Calculations on V2NbTaLi4S8 (Imm2, orthorhombic) with MS0 (remark: doubtful: it includes the strain energy of another functional's geometry) yield an energy of mixing from Li2NbVS4 and Li2TaVS4 in the P-6m2 structure of -0.886 meV/atom.